Computed values

monoclinic Ga7P2As2Sb3 (space group Cm, no. 8), neutral antisite Ga on the Sb sublattice (site 2 of 3), 28-atom cell; HSE06 hybrid DFT; calculated energy separation between the highest filled and lowest empty states: 0.000 eV
monoclinic Sc3In3Ga2N8 (space group P2/m, no. 10), neutral Sc-site vacancy (site 2 of 2), 32-atom cell; N12; calculated energy separation between the highest filled and lowest empty states: 0.000 eV
rhombohedral Cd4Zn3S4Se3 (space group R3m, no. 160), neutral native Zn interstitial, 42-atom cell; HSE06 hybrid DFT; calculated energy separation between the highest filled and lowest empty states: 0.828 eV
zinc-blende GaSb (space group F-43m, no. 216), neutral Sb-site vacancy, 32-atom cell; AM05; calculated energy separation between the highest filled and lowest empty states: 0.000 eV
monoclinic In5Al2P4Sb3 (space group Cm, no. 8), neutral native Al interstitial, 42-atom cell; HSE06 hybrid DFT; calculated energy separation between the highest filled and lowest empty states: 0.000 eV
monoclinic SnGe2Si4 (space group C2, no. 5), Al atom occupying a Si lattice site (site 2 of 8), 1 in 16; HSE06 hybrid DFT; calculated energy separation between the highest filled and lowest empty states: 0.000 eV
cubic Cs3TeO4F (space group P-43m, no. 215), Cl atom occupying an O lattice site, 1 in 16; GW (G₀W₀@r2SCAN); calculated energy separation between the highest filled and lowest empty states: 3.241 eV
chalcopyrite CuGaTe2, P atom occupying a Cu lattice site, 1 in 8; DFT-LDA; calculated energy separation between the highest filled and lowest empty states: 0.076 eV
tetragonal KMnF3 (space group I4/mcm, no. 140), Cu atom occupying a Mn lattice site, 1 in 8; HISS; calculated energy separation between the highest filled and lowest empty states: 3.973 eV; cell spin magnetic moment: 4 Bohr magnetons; maximum local spin moment: 4.452 Bohr magnetons
triclinic Rb5Co2O4 (space group P-1, no. 2), Ni atom occupying a Co lattice site (3-fold site), 1 in 8; r2SCAN0; calculated energy separation between the highest filled and lowest empty states: 3.311 eV; cell spin magnetic moment: 19 Bohr magnetons; maximum local spin moment: 2.525 Bohr magnetons
Ca2LaRuO6 (space group R-3), Ir substituting for Ru, 1 in 4; HSE06 hybrid DFT; calculated energy separation between the highest filled and lowest empty states: 1.233 eV; cell spin magnetic moment: 11 Bohr magnetons; maximum local spin moment: 2.217 Bohr magnetons
monoclinic Sn4GeTe5 (space group C2/m, no. 12), neutral antisite Sn on the Te sublattice (site 3 of 3), 30-atom cell; SCAN; calculated energy separation between the highest filled and lowest empty states: 0.000 eV